- Nb$_{5}$Sr$_{2}$O$_{9}$ [P4/mmm, No. 123], neutral vacancy on the Nb sublattice (V$_\text{Nb}$), site 2h at 0.5 0.5 0.34, Nb-rich: r2SCAN formation enthalpy 2.02 eV